Computed values

Crystal	Symmetry	System	Functional	Remark	Result
titanium monosilicide	Pnma	Ag solute, Δμi ≤ 0 and vacancy E_f ≥ 0 as the only bounds on the rich limits, no limits from other compounds	r²SCAN	this method missed its lab check	Q (V_Ti mechanism, equilibrium, Ti-rich, from the most stable site) 8.91 eV; equilibrium activation energy for diffusion by the Ti vacancy mechanism, relative to its most stable site (Si-rich limit) 4.68 eV
pentatitanium trisilicide	P6₃/mcm	Mg solute, Δμi ≤ 0 and vacancy E_f ≥ 0 as the only bounds on the rich limits, no limits from other compounds	optB86b-vdW on r2SCAN geometries	the same calculation in r2SCAN missed its lab check; this route is in doubt	Q (V_Ti mechanism, equilibrium, Ti-rich, from the most stable site) 5.42 eV; equilibrium activation energy for diffusion by the Ti vacancy mechanism, relative to its most stable site (Si-rich limit) 4.18 eV
RuTi intermetallic	Pm-3m	Os solute, Δμi ≤ 0 and vacancy E_f ≥ 0 as the only bounds on the rich limits, no limits from other compounds	PBEsol on r2SCAN geometries	the same calculation in r2SCAN missed its lab check; may not be converged with the cell's size; this route is in doubt	equilibrium activation energy for diffusion by the Ti vacancy mechanism, relative to its most stable site (Ru-rich limit) 6.25 eV; Q (V_Ti mechanism, equilibrium, Ti-rich, from the most stable site) 10.78 eV
titanium diboride	P6/mmm	Fe solute, Δμi ≤ 0 and vacancy E_f ≥ 0 as the only bounds on the rich limits, no limits from other compounds	r²SCAN	this method missed its lab check; may not be converged with the cell's size; this route is in doubt	Q (V_Ti mechanism, equilibrium, Ti-rich, from the most stable site) 10.54 eV; equilibrium activation energy for diffusion by the Ti vacancy mechanism, relative to its most stable site (B-rich limit) 7.04 eV